Computed values

At the harmonic transition-state theory on RPBE//rev-vdW-DF2 level, the reaction CH3CC* → CH3C* + C* on Ru/Si-terminated CsCl-type RuSi(110) (remark: a much lower path may exist) shows a log10(k$_{1}$/s⁻¹), forward step, T = 200 °C of -6.5, a log10(k$_{1}$/s⁻¹), forward step, T = 300 °C of -3.2, a log10(k$_{1}$/s⁻¹), forward step, T = 400 °C of -0.9 and a log₁₀(k_−1/s⁻¹), reverse step, per site with θ = 1 for each reacting adsorbate, T = 300 °C of 4.9.
At the harmonic transition-state theory on rev-vdW-DF2 level, the reaction Ru(dmbd)* + O* → Ru(CH3C(CH)C(CH2)CH3)* + OH* on Ru(0001) (dmbd: 2,3-dimethylbutadiene) (remark: this method missed its lab check on barriers) shows a log10(k$_{f}$/s⁻¹) at 200 °C, per site at unit coverages of -3.6, a log10(k$_{f}$/s⁻¹) at 300 °C, per site at unit coverages of -0.7, a log10(k$_{f}$/s⁻¹) at 400 °C, per site at unit coverages of 1.3 and a log₁₀(k_−1/s⁻¹), reverse step, per site with θ = 1 for each reacting adsorbate, T = 300 °C of 3.7.
According to harmonic transition-state theory on r²SCAN+rVV10//rev-vdW-DF2, the elementary step cyclo[CCH(O)CH$_{2}$CH$_{2}$CCHCHCH]* → cyclo[C(O)CCHCHCHCCH$_{2}$CH$_{2}$]* + H* on the Rh(211) surface (remark: the same calculation in rev-vdW-DF2 missed its lab check on barriers; the slab's lower magnetic state isn't used) has a log10(k$_{1}$/s⁻¹), forward step, T = 200 °C of 9.4, a log10(k$_{1}$/s⁻¹), forward step, T = 300 °C of 10.2, a log10(k$_{1}$/s⁻¹), forward step, T = 400 °C of 10.7 and a log₁₀(k_−1/s⁻¹), reverse step, per site with θ = 1 for each reacting adsorbate, T = 300 °C of 5.7.
According to harmonic transition-state theory on rev-vdW-DF2, the reaction SiH4* + Br* → SiH3* + HBr* on Mo(110) precovered with 6.2 Br per nm² (1.12 nm² cell) (remark: this method missed its lab check on clean surfaces' barriers; an adsorbed state may be short-lived; it may split as it lands; the barrier may be too high, as the path starts above the reactants' lowest state; only an estimate, as no saddle converged; further bonds break past the saddle) has a log10(k$_{f}$/s⁻¹) at 200 °C, per site at unit coverages of -8.4, a log10(k$_{f}$/s⁻¹) at 300 °C, per site at unit coverages of -4.2 and a log10(k$_{f}$/s⁻¹) at 400 °C, per site at unit coverages of -1.3.